Computed values

LiRuBi2O6 [P21/c] | r²SCAN (remark: not the ground state) | maximum atom-resolved spin moment: 1.692 μ_B
MgZr5Zn4 [P4/mmm], (101) surface, 6.5 Å film | r²SCAN | average nearest-neighbor distance ⟨dNN⟩: 2.831 angstrom | separation of the film's two opposite outermost atomic planes: 6.601 angstrom | shortest interatomic distance: 2.734 angstrom
YbCuAs2 [P4/nmm], (100) surface, 5.8 Å thick film | r²SCAN (remark: doubtful) | surface energy σ: 1.22 J m⁻²
ScIn3Ga4O12 [C2/m] | HISS+SOC | calculated Eg: 4.69 eV
manganese gallium nitride [R-3m] | BEEF-vdW | density of electronic states g(E) within roughly 0.4 eV on either side of the Fermi level: 0.751 states/eV per atom | spin polarization near the Fermi level: -18.31 % | maximum atom-resolved spin moment: 1.029 μ_B [experiment: Mn3GaN (cubic, Pm-3m): ordered moment = 2.34 μB (for Mn, 4.2 K)]
Sn2Mo2S5Se3 [Cm], S-site P (P_S) (next to 3 Sn), site fraction 1/15 | HSE06+D3(BJ) | calculated largest gap near EF: 0.542 eV | calculated E_LUMO − E_HOMO: 0.000 eV
Rb5Cl4I [I4/mmm] | WC | E_f: -2.08 eV/atom
Na2AgBi3ZrS8 [C2/m] | mBEEF (remark: doubtful: it includes the strain energy of another functional's geometry) | excess enthalpy over a mechanical mixture of R-3m Ag3Bi3ZrS8 and R-3m Na3Bi3ZrS8: -0.660 meV atom⁻¹